Simulation summary

Q: What does hybrid DFT (HSE06) give for HfMnIr2Co2Ga2 (P-4m2)?
A: The calculated energy gap is 0.00 eV.

Q: What does HSE06+D3 give for InAlSe₃ (Cmc2₁)?
A: The calculated energy gap is 2.11 eV.

Q: What does hybrid DFT (HSE06) give for MgCrCo₂B₄ (Pmmm)?
A: The calculated energy gap is 0.00 eV.

Task: estimate the hybrid DFT (HSE06) result for Ga₄AlP₃As₂ (Imm2).
Answer: calculated energy gap 2.00 eV